Crystal & System & Theory & Remark & Pt 4f7/2 core-level binding energy relative to E$_{F}$ (calibrated against one experimental peak) [eV] & Platinum 4f7/2 core-electron binding energy shift (ΔCEBE) from the same level in the substrate [eV] \\
\hline
uncovered (111) face of platinum & surface Pt atom (bonded to 9 Pt, and to Ru of the adsorbate; 0.1 Å above the adsorbate-free surface's top heavy atom; one of 2 alike) beside the adsorbed product of the step RuCp2 → Ru(C5H5)* + C5H5*, surface concentration Γ = 0.94 nm⁻² & RPBE ΔSCF on r2SCAN+rVV10 geometries & its lab check passed, but had no case like this; the program warned about the relaxation's electronic state; the product may have lower forms & 70.71 & -0.35 \\